Calculated properties

| Formula | Symmetry | Case | Method | Remark | Result |
|---|---|---|---|---|---|
| O9 Rb2 Si4 | P63/m | conduction-band electrons | HSE06 + SOC | - | Seebeck coefficient at 900 K and a carrier concentration of 1e+18 cm⁻³ -529 μV K⁻¹; Seebeck coefficient at 900 K and a carrier concentration of 1e+19 cm⁻³ -333 μV K⁻¹; Seebeck coefficient at 900 K and a carrier concentration of 1e+20 cm⁻³ -152 μV K⁻¹ |
| chalcostibite copper antimony disulphide | - | conduction-band electrons | r2SCAN + SOC | The undoped crystal's own electrons and holes change the coefficient by 10 μV/K or more up to 10¹⁸ per cm³ at 900 K, and the second set's often at heavier doping and lower temperature too. Those values hang on the gap, and on giving electrons and holes the same relaxation time. r2SCAN usually makes a gap too narrow. HSE06 gives these bands a gap of 1.60 eV | Seebeck coefficient at 900 K and a carrier concentration of 1e+18 cm⁻³ -508 μV K⁻¹; Seebeck coefficient at 900 K and a carrier concentration of 1e+19 cm⁻³ -545 μV K⁻¹; Seebeck coefficient at 900 K and a carrier concentration of 1e+20 cm⁻³ -355 μV K⁻¹; Seebeck coefficient at 900 K and a carrier concentration of 1e+21 cm⁻³ -160 μV K⁻¹ |
| Sr2P4O12·6H2O | P-1 | holes | r2SCAN + SOC | The holes are so heavy that they may hop rather than move in bands, which the calculation assumes | Seebeck coefficient at 900 K and a carrier concentration of 1e+18 cm⁻³ 823 μV K⁻¹; Seebeck coefficient at 900 K and a carrier concentration of 1e+19 cm⁻³ 625 μV K⁻¹; Seebeck coefficient at 900 K and a carrier concentration of 1e+20 cm⁻³ 427 μV K⁻¹; Seebeck coefficient at 900 K and a carrier concentration of 1e+21 cm⁻³ 230 μV K⁻¹ |
| RbBrF6 | R-3m | electrons | HSE06 + SOC | The electrons are so heavy that they may hop rather than move in bands, which the calculation assumes | Seebeck coefficient at 900 K and a carrier concentration of 1e+18 cm⁻³ -829 μV K⁻¹; Seebeck coefficient at 900 K and a carrier concentration of 1e+19 cm⁻³ -630 μV K⁻¹; Seebeck coefficient at 900 K and a carrier concentration of 1e+20 cm⁻³ -432 μV K⁻¹; Seebeck coefficient at 900 K and a carrier concentration of 1e+21 cm⁻³ -230 μV K⁻¹ |
| NaCl-type dysprosium monoarsenide | - | conduction-band electrons | HSE06 | - | Seebeck coefficient at 900 K and a carrier concentration of 1e+18 cm⁻³ -13 μV K⁻¹; Seebeck coefficient at 900 K and a carrier concentration of 1e+19 cm⁻³ -14 μV K⁻¹; Seebeck coefficient at 900 K and a carrier concentration of 1e+20 cm⁻³ -17 μV K⁻¹; Seebeck coefficient at 900 K and a carrier concentration of 1e+21 cm⁻³ -36 μV K⁻¹ |
| ordered Ba0.5Ca0.5Te2 | P4/nbm | conduction-band electrons | HSE06 + SOC | - | Seebeck coefficient at 900 K and a carrier concentration of 1e+18 cm⁻³ -262 μV K⁻¹; Seebeck coefficient at 900 K and a carrier concentration of 1e+19 cm⁻³ -554 μV K⁻¹; Seebeck coefficient at 900 K and a carrier concentration of 1e+20 cm⁻³ -376 μV K⁻¹; Seebeck coefficient at 900 K and a carrier concentration of 1e+21 cm⁻³ -187 μV K⁻¹ |
| Ba3 Mo1 O9 Sc2 | P-3m1 | conduction-band electrons | HSE06 + SOC | - | Seebeck coefficient at 900 K and a carrier concentration of 1e+18 cm⁻³ -791 μV K⁻¹; Seebeck coefficient at 900 K and a carrier concentration of 1e+19 cm⁻³ -592 μV K⁻¹; Seebeck coefficient at 900 K and a carrier concentration of 1e+20 cm⁻³ -394 μV K⁻¹; Seebeck coefficient at 900 K and a carrier concentration of 1e+21 cm⁻³ -195 μV K⁻¹ |
| As3 Ga5 S3 | Pmm2 | holes | HSE06 + SOC | - | Seebeck coefficient at 900 K and a carrier concentration of 1e+18 cm⁻³ 541 μV K⁻¹; Seebeck coefficient at 900 K and a carrier concentration of 1e+19 cm⁻³ 343 μV K⁻¹; Seebeck coefficient at 900 K and a carrier concentration of 1e+20 cm⁻³ 152 μV K⁻¹; Seebeck coefficient at 900 K and a carrier concentration of 1e+21 cm⁻³ 44 μV K⁻¹ |
| Cu1 F1 Se1 Sn1 | P4/nmm | holes | HSE06 + SOC | - | Seebeck coefficient at 900 K and a carrier concentration of 1e+18 cm⁻³ 704 μV K⁻¹; Seebeck coefficient at 900 K and a carrier concentration of 1e+19 cm⁻³ 537 μV K⁻¹; Seebeck coefficient at 900 K and a carrier concentration of 1e+20 cm⁻³ 340 μV K⁻¹; Seebeck coefficient at 900 K and a carrier concentration of 1e+21 cm⁻³ 147 μV K⁻¹ |
| SrBi6V4O20 | P-1 | holes | r2SCAN + SOC | - | Seebeck coefficient at 900 K and a carrier concentration of 1e+18 cm⁻³ 742 μV K⁻¹; Seebeck coefficient at 900 K and a carrier concentration of 1e+19 cm⁻³ 544 μV K⁻¹; Seebeck coefficient at 900 K and a carrier concentration of 1e+20 cm⁻³ 345 μV K⁻¹; Seebeck coefficient at 900 K and a carrier concentration of 1e+21 cm⁻³ 141 μV K⁻¹ |
| hexagonal calcium dihydride | - | conduction-band electrons | r2SCAN + SOC | The undoped crystal's own electrons and holes change the coefficient by 10 μV/K or more up to 10¹⁸ per cm³ at 900 K, and the second set's often at heavier doping and lower temperature too. Those values hang on the gap, and on giving electrons and holes the same relaxation time. r2SCAN usually makes a gap too narrow. HSE06 gives these bands a gap of 1.50 eV | Seebeck coefficient at 900 K and a carrier concentration of 1e+18 cm⁻³ -658 μV K⁻¹; Seebeck coefficient at 900 K and a carrier concentration of 1e+19 cm⁻³ -477 μV K⁻¹; Seebeck coefficient at 900 K and a carrier concentration of 1e+20 cm⁻³ -283 μV K⁻¹; Seebeck coefficient at 900 K and a carrier concentration of 1e+21 cm⁻³ -114 μV K⁻¹ |
| δ-ATH | - | conduction-band electrons | r2SCAN + SOC | - | Seebeck coefficient at 900 K and a carrier concentration of 1e+18 cm⁻³ -529 μV K⁻¹; Seebeck coefficient at 900 K and a carrier concentration of 1e+19 cm⁻³ -332 μV K⁻¹; Seebeck coefficient at 900 K and a carrier concentration of 1e+20 cm⁻³ -151 μV K⁻¹ |